DFT results

Formula  Case  Method  Remark  Result
Zn-site-doped ZnO (P63mc, [Si]/([Si]+[Zn]) = 2.78%, N_Si = 1.2×10²¹ cm⁻³)  periodic array of neutral dopants, at the undoped r2SCAN lattice, no spin-orbit coupling  r2SCAN meta-GGA  not checked against measurements  dopant scattering potential for electrons (rms matrix element times cell volume, between states 0.60 Å⁻¹ apart and 1.05 eV from the band edge) 28 eV Å³
reaction Ti(CH2)* → Ti* + CH2* on Si-terminated C54-TiSi2(111)  -  harmonic transition-state theory on r2SCAN+rVV10//rev-vdW-DF2  the same calculation in rev-vdW-DF2 missed its lab check on barriers; the saddle has no imaginary mode on a rigid slab  log10 of the forward rate constant in s⁻¹ (200 °C) 3.5; log10 of the forward rate constant in s⁻¹ (300 °C) 5.1; log10 of the forward rate constant in s⁻¹ (400 °C) 6.3; log10 of the backward rate constant in s⁻¹ (300 °C, per site at unit coverages) 7.6
isolated TiO$_{2}$(001) slab of 6 cation layers cleaved from bulk anatase (I41/amd)  2×2 cell, with 3 × (O replaced by NH) on each face per 57 Å² cell  LDA on r2SCAN+rVV10 geometries  not checked against measurements; sensitive to the arrangement of H  magnitude of the difference between its faces' vacuum levels 0.00 eV
clean alpha-phase Al$_{2}$O$_{3}$(1-102) substrate after H$_{2}$S adsorption  coverage 0.82 per nm², intact  r2SCAN+rVV10  at best metastable, as a reacted form is lower in r2SCAN+rVV10  deformation energy of the surface 0.13 eV; deformation energy of the adsorbate 0.00 eV; interaction energy of the deformed adsorbate and surface -0.96 eV; nonlocal dispersion term of the adsorption energy -0.17 eV; zero-point energy change on adsorption 0.08 eV; highest harmonic wavenumber of the adsorbate 2687 cm-1